O on N's site with added H near the interface of pseudomorphic Al0.25Ga0.75N on GaN(0001), 3.4 Å into the Al0.25Ga0.75N from interface 1, the Ga face, (0001), of GaN against Al0.25Ga0.75N by DFT-r2SCAN (remark: one site in one model; its depth differs with its charge; not checked against measurements) -> binding energy (positive if bound) relative to interstitial H 5.0 Å into the Al0.25Ga0.75N (Fermi level at the VBM of GaN) -0.19 eV, binding energy (positive if bound) relative to interstitial H 5.0 Å into the Al0.25Ga0.75N (Fermi level at mid-gap of GaN) -0.19 eV
O on N's site with added H near the interface of Al2O3 on Al0.25Ga0.75N(0001), Ga-face Al0.25Ga0.75N(0001)/Al2O3, interface no. 1, 3.6 Å on the Al0.25Ga0.75N side by DFT-r2SCAN (remark: one site in one model; not checked against measurements) -> binding energy of H relative to an interstitial H 5.0 Å into the Al0.25Ga0.75N, EF at the VBM of Al0.25Ga0.75N (positive = bound) -0.22 eV, binding energy (bound if positive) versus interstitial H at a depth of 5.0 Å in Al0.25Ga0.75N, Fermi energy at mid-gap of Al0.25Ga0.75N -0.22 eV, hydrogen binding energy (> 0 if bound) relative to the interstitial 5.0 Å within Al0.25Ga0.75N, EF at the CBM of Al0.25Ga0.75N 1.03 eV